First-principles data

According to r2SCAN, KZrAsO5 (C2/c, monoclinic) (remark: doubtful) has a directionally averaged hole effective mass (harmonic mean) of 0.787 m_e.

At the r2SCAN level, IrInS (Pmn21, orthorhombic) shows a directionally averaged hole effective mass (harmonic mean) of 0.567 m_e.

According to r²SCAN+D3(BJ), BaSrMgB2S6 (Cm, monoclinic) (remark: doubtful) has a directionally averaged hole effective mass (harmonic mean) of 0.708 m_e.

At the r2SCAN level, Ba2Ca4HfO8 (I4/mmm, tetragonal) (remark: doubtful) shows a directionally averaged hole effective mass (harmonic mean) of 0.795 m_e.

According to PBEsol, GaPSSe3 (P1) has a directionally averaged hole effective mass (harmonic mean) of 0.592 m_e, a shear modulus (VRH average) of 14.75 GPa, a Young's modulus E in the Hill approximation of 36.19 GPa, a ν (Hill average) of 0.227 and a polycrystalline longitudinal elastic wave velocity vl of 3.165 km s⁻¹.

According to r²SCAN+D4, aluminium thiophosphate (I-4, tetragonal) (remark: doubtful) has a directionally averaged hole effective mass (harmonic mean) of 0.954 m_e.

At the r²SCAN+SOC level, Na2HgSiSe4 (I-42m) shows a directionally averaged hole effective mass (harmonic mean) of 0.943 m_e.

According to r2SCAN, SrCaNI (R-3m, rhombohedral) (remark: doubtful) has a directionally averaged hole effective mass (harmonic mean) of 3.401 m_e.

At the PBEsol level, KNaSbH (P3m1) shows a directionally averaged hole effective mass (harmonic mean) of 0.662 m_e, a shear modulus (VRH average) of 7.06 GPa, a Young's modulus E in the Hill approximation of 18.32 GPa, a stiffness matrix element C11 of 36.38 GPa and a stiffness matrix element C12 of 14.03 GPa.

At the revTPSS level, Cs2InP (Amm2, orthorhombic) shows a directionally averaged hole effective mass (harmonic mean) of 1.345 m_e.

At the AM05 level, KLiNb2O6 (R3m) shows a directionally averaged hole effective mass (harmonic mean) of 1.635 m_e.

According to vdW-DF-cx, SrLaYF8 (C2) (remark: doubtful) has a directionally averaged hole effective mass (harmonic mean) of 2.748 m_e.

According to PBEsol, InGa5P4As2 (P3m1, trigonal) has a directionally averaged hole effective mass (harmonic mean) of 0.193 m_e, a shear modulus (VRH average) of 44.30 GPa, a Young's modulus E in the Hill approximation of 111.0 GPa, a stiffness matrix element C11 of 140.2 GPa and a stiffness matrix element C12 of 44.20 GPa.

According to r2SCAN, K2In2Si3GeO12 (P1, triclinic) (remark: doubtful: two programs disagree under PBEsol) has a directionally averaged hole effective mass (harmonic mean) of 3.310 m_e.

At the PBEsol level, Zn5Se2Te3 (I-4m2, tetragonal) shows a directionally averaged hole effective mass (harmonic mean) of 0.196 m_e, a shear modulus (VRH average) of 25.57 GPa, a Young's modulus E in the Hill approximation of 66.50 GPa, a stiffness matrix element C11 of 96.73 GPa and a stiffness matrix element C12 of 26.62 GPa.

According to PBEsol, BaMgBiBr (R-3m, rhombohedral) has a directionally averaged hole effective mass (harmonic mean) of 0.325 m_e, a shear modulus (VRH average) of 15.76 GPa, a Young's modulus E in the Hill approximation of 40.31 GPa, a stiffness matrix element C11 of 52.49 GPa and a stiffness matrix element C12 of 22.95 GPa.

According to r2SCAN, Li2AgAuTiS4 (I222, orthorhombic) has a directionally averaged hole effective mass (harmonic mean) of 0.711 m_e and a highest phonon frequency at q = 0 for the cell used in the calculation of 411.6 cm^-1.

At the r²SCAN+D3(BJ) level, RbK2LaBr6 (R3, rhombohedral) (remark: doubtful) shows a directionally averaged hole effective mass (harmonic mean) of 8.181 m_e.

According to r2SCAN, AlGaS2Te (Cc, monoclinic) (remark: doubtful) has a directionally averaged hole effective mass (harmonic mean) of 1.729 m_e.

At the r2SCAN level, Ba3Hf2TiO9 (P-3m1, trigonal) (remark: doubtful) shows a directionally averaged hole effective mass (harmonic mean) of 1.266 m_e.

According to mBJ, CaSbNO2 (Ima2, orthorhombic) has a directionally averaged hole effective mass (harmonic mean) of 1.849 m_e.

According to vdW-DF3-opt2, Mg3CdTe3S (R3m, rhombohedral) has a directionally averaged hole effective mass (harmonic mean) of 0.376 m_e, a highest phonon frequency at q = 0 for the cell used in the calculation of 296.8 cm^-1 and an alloy formation enthalpy from the P-43m parent compounds Mg3CdTe4 and Mg3CdS4 of 28.78 meV/atom.

According to AM05, SrNb2O6 (C2/m) (remark: doubtful) has a directionally averaged hole effective mass (harmonic mean) of 1.224 m_e.

According to vdW-DF-cx, zirconium orthogermanate (Cmmm, orthorhombic) has a directionally averaged hole effective mass (harmonic mean) of 1.682 m_e, a shear modulus (VRH average) of 97.86 GPa, a Young's modulus E in the Hill approximation of 252.8 GPa, a ν (Hill average) of 0.291 and a polycrystalline longitudinal elastic wave velocity vl of 7.744 km s⁻¹.

According to HISS, BaSrLaNbO6 (Cm) (remark: doubtful) has a directionally averaged hole effective mass (harmonic mean) of 2.620 m_e.

According to PBEsol, Lu3ScN2O3 (Cm, monoclinic) has a directionally averaged hole effective mass (harmonic mean) of 2.490 m_e, a shear modulus (VRH average) of 64.07 GPa, a Young's modulus E in the Hill approximation of 165.9 GPa, a highest phonon frequency at q = 0 for the cell used in the calculation of 715.2 cm^-1, an alloy formation enthalpy from the C2/m parent compounds Lu4N2O3 and Sc4N2O3 of 4.184 meV/atom and a ν (Hill average) of 0.294.

According to HSE06+D3(BJ), Hf2Se4I3Br (P1) has a directionally averaged hole effective mass (harmonic mean) of 1.243 m_e and an alloy formation enthalpy from the C2/m parent compounds HfSe2I2 and HfSe2Br2 of 6.632 meV/atom.

At the rVV10 level, HfSn2S4Se2 (Cm, monoclinic) (remark: doubtful: the gap is so narrow that the bands may be inverted) shows a directionally averaged hole effective mass (harmonic mean) of 0.626 m_e.

According to BEEF-vdW, SrAg2SiSTe3 (Cm, monoclinic) has a directionally averaged hole effective mass (harmonic mean) of 0.608 m_e.

According to r2SCAN, SrCa2NAs (P4/mmm, tetragonal) has a directionally averaged hole effective mass (harmonic mean) of 0.237 m_e.

At the HISS level, Ag2CdSnSe2S2 (Pm, monoclinic) shows a directionally averaged hole effective mass (harmonic mean) of 0.390 m_e and an alloy formation enthalpy from the Pm parent compounds Ag2CdSnS4 and Ag2CdSnSe4 of 14.35 meV/atom.

According to AM05, Mg3HgSe2Te2 (P3m1, trigonal) has a directionally averaged hole effective mass (harmonic mean) of 0.224 m_e.